Calculated properties

When MgLa2Te4 (space group R-3m) is calculated with optPBE-vdW, the B0 is 23 GPa.
When rhombohedral Ca₂Au₃Ga (space group #166) is calculated with r2SCAN, the B0 is 83 GPa.
When hexagonal Y₃Au₂Ag₃ (space group #189) is calculated with SevenNet-l3i5 (machine-learned potential), the B0 is 74 GPa.
When tetragonal CaFePdGe₂ (space group #119) is calculated with r2SCAN (remark: not the ground state), the B0 is 92 GPa.
When rhombohedral Mg₂RhAl₃ (space group #166) is calculated with PBEsol, the B0 is 97 GPa.
When monoclinic Co₂Nb₃Ge₄ (space group #12) is calculated with PET-OMat-S (machine-learned potential), the B0 is 163 GPa.
We ran rVV10 on trigonal TiWS₂Se₂ (space group #164) and found that its B0 is 48 GPa.
We ran PBEsol on trigonal W₂N (space group #162) (lattice parameters set to Cr₂N values) and found that its B0 is 1001 GPa.
When monoclinic NbCr₃C₂N₂ (space group #12) is calculated with PET-OMat-S (machine-learned potential), the B0 is 266 GPa.
When Ti3Ni2Ga3 (space group P-62m) is calculated with MACE-MPA-0 (machine-learned potential), the B0 is 133 GPa.
We ran SevenNet-0 (machine-learned potential) on Mg5S3Se2 (space group Cm) and found that its B0 is 50 GPa.
When Na2SiN2 (space group C2/m) is calculated with PBEsol, the B0 is 41 GPa.